1. Ni3GeS4 (I-42m), antimony incorporated on the nickel sublattice (Sb_Ni) (site 1 of 2), site fraction 1/12: LDA DOS within ~0.4 eV of E_F 0.695 states/eV per atom
2. Ca2Pt4AgGa3 (P-4m2), neutral gallium vacancy (V_Ga) (8-fold site), 30-atom host supercell: BLYP DOS within ~0.4 eV of E_F 0.337 states/eV per atom
3. InGa2Al2As5 (Cm): v2-sregTM DOS within ~0.4 eV of E_F 0.450 states/eV per atom
4. VGa2Al8 (P-1), Tl substituting for Ga, 1 in 6: mBEEF DOS within ~0.4 eV of E_F 0.413 states/eV per atom
5. TiAu4 (C2/m), lead incorporated on the titanium sublattice (Pb_Ti), site fraction 1/6: PBEsol DOS within ~0.4 eV of E_F 0.503 states/eV per atom
6. Mg6RhIn2 (P31m), Cd substituting for In, 1 in 12: optB88-vdW (remark: doubtful) DOS within ~0.4 eV of E_F 0.363 states/eV per atom
7. Sc8As3Te4S (R-3m): optB88-vdW DOS within ~0.4 eV of E_F 0.510 states/eV per atom
8. TiHf2NbTe8 (P1), selenium incorporated on the tellurium sublattice (Se_Te) (site 8 of 8), site fraction 1/16: rev-vdW-DF2 DOS within ~0.4 eV of E_F 0.501 states/eV per atom
9. MgCu2SbS4 (I-42m), lithium incorporated on the copper sublattice (Li_Cu), site fraction 1/8: rev-vdW-DF2 DOS within ~0.4 eV of E_F 0.327 states/eV per atom
10. SiSn (I-4m2): PBEsol DOS within ~0.4 eV of E_F 0.118 states/eV per atom
11. Y5C (R-3m), neutral carbon interstitial (C_i), 24-atom host supercell: PBEsol DOS within ~0.4 eV of E_F 1.126 states/eV per atom
12. RhPt12In3 (P4/mmm), neutral rhodium antisite on the indium site (Rh_In) (site 2 of 2), 32-atom host supercell: r2SCAN DOS within ~0.4 eV of E_F 0.975 states/eV per atom
13. Sr3ScIn12 (P4/mmm), neutral indium antisite on the strontium site (In_Sr) (site 1 of 2), 32-atom host supercell: LDA DOS within ~0.4 eV of E_F 0.523 states/eV per atom
14. InGa3N2As2 (Cmm2), carbon incorporated on the nitrogen sublattice (C_N), site fraction 1/8: LDA DOS within ~0.4 eV of E_F 0.157 states/eV per atom
15. WB4 (P63/mmc), neutral W vacancy, 40-atom cell: r2SCAN DOS within ~0.4 eV of E_F 0.204 states/eV per atom
16. YSnSe2O (P4/nmm), neutral selenium antisite on the tin site (Se_Sn), 30-atom host supercell: HISS (remark: doubtful) DOS within ~0.4 eV of E_F 0.140 states/eV per atom
17. Ni3Pt5Pd6Al2 (C2): HSEsol (remark: doubtful) DOS within ~0.4 eV of E_F 0.361 states/eV per atom
18. TaNb7P8 (Cmm2), O substituting for P (site 3 of 5), 12.5% O: r²SCAN+SOC DOS within ~0.4 eV of E_F 0.326 states/eV per atom
19. Cu5Si (Cm): HSE06 DOS within ~0.4 eV of E_F 0.223 states/eV per atom
20. Cu4Zn3 (R-3), cadmium incorporated on the zinc sublattice (Cd_Zn), site fraction 1/12: PBEsol DOS within ~0.4 eV of E_F 0.276 states/eV per atom
21. La4PtZn3 (P4/mmm), neutral lanthanum antisite on the zinc site (La_Zn) (14-fold site), 32-atom host supercell: rev-vdW-DF2 DOS within ~0.4 eV of E_F 0.889 states/eV per atom
22. CaIr2Si (I41/amd), neutral calcium vacancy (V_Ca), 32-atom host supercell: r2SCAN DOS within ~0.4 eV of E_F 0.434 states/eV per atom
23. UCo5Si3 (P4/mmm): SCAN+rVV10 DOS within ~0.4 eV of E_F 0.941 states/eV per atom, DOS spin polarization near E_F 65.95 %, highest spin magnetic moment among all atomic sites 1.814 μB
24. La2Pt3NiSi4 (C222), arsenic incorporated on the silicon sublattice (As_Si) (site 2 of 3), site fraction 1/12: HSE06 DOS within ~0.4 eV of E_F 0.385 states/eV per atom